Calculated properties

Q: What does HSE06 give for the (1 1 1) Tl$_{3}$Sr surface [Pm$\bar{3}$m] (16.9-Å-thick slab) (remark: doubtful: the cells may differ in a second way, such as a distortion that only some of them made, so their differences needn't come from the stated change)?
A: The work function φ is 3.1 eV.

Task: estimate the r²SCAN result for the (1 1 0) Al$_{2}$VTi surface [P4/mmm] (3.8-Å-thick slab).
Answer: work function φ 4.1 eV

Task: estimate the HSE06 result for a film, in (010) orientation, of W$_{3}$Ta (t$_{film}$ ≈ 9 Å, surface ∥ parent {110}_cubic, outermost Ta → Ti).
Answer: work function φ 4.8 eV

Q: What does LDA give for the (0 0 1) Ni$_{3}$Si$_{4}$ surface [C2/m] (9.0-Å-thick slab)?
A: The work function φ is 4.6 eV.

Task: estimate the HSE12s result for a film, in (10$\bar{1}$1) orientation, of SnAg$_{6}$Mg$_{8}$ (slab thickness of about 13 Å, indexed in the ordered cell, Ag atoms nearest the surface replaced with Pd).
Answer: work function φ 3.9 eV

Task: estimate the r²SCAN result for the (0001) Pd$_{2}$IrMg$_{6}$ surface [P$\bar{3}$m1] (8.5-Å-thick slab).
Answer: work function φ 3.0 eV

Q: What does HISS+SOC give for the (1 1 0) GaCuGe surface [F$\bar{4}$3m] (10.2-Å-thick slab)?
A: The work function φ is 4.6 eV.

Q: What does HISS give for the (1 0 0) SnNi$_{2}$Hf$_{2}$ surface [P4$_{2}$/mnm] (7.0-Å-thick slab)?
A: The work function φ is 3.8 eV.